Calculated properties

At the r2SCAN+rVV10 level, the reaction O-H* + O-SnMe(NMe2)2* → (O)2SnMe(NMe2)* + HNMe2 (later ligand exchange; following O-H* + SnMe(NMe2)3 → O-SnMe(NMe2)2* + HNMe2; the grafted Sn is bonded to one O of the surface) on OH-covered a-SiO$_{2}$ with 4.1 OH sites per nm² (cell area 1.45 nm²) (remark: one patch of a glass that a learned potential made) shows a TS bond length of the new H-N bond of 1.29 Å, a TS bond length of the new Sn-O bond of 3.34 Å, a saddle-point distance R(O···H) of the bond broken in the reaction of 1.20 Å, a saddle-point distance R(Sn···N) of the bond broken in the reaction of 2.11 Å and a lower limit on ν$_{i}$ of the TS imaginary mode of 355 1/cm.

According to r2SCAN+rVV10, the reaction O-H* + O-SiH(NMe2)2* → (O)2SiH(NMe2)* + HNMe2 (later ligand exchange; following O-H* + SiH(NMe2)3 → O-SiH(NMe2)2* + HNMe2; the grafted Si is bonded to one O of the surface) on hydroxylated monoclinic HfO$_{2}$(001), with 7.6 bridging OH per nm² (cell area 1.06 nm²) has a TS bond length of the new H-N bond of 2.53 Å, a TS bond length of the new Si-O bond of 2.08 Å, a saddle-point distance R(O···H) of the bond broken in the reaction of 0.97 Å and a saddle-point distance R(Si···N) of the bond broken in the reaction of 1.75 Å.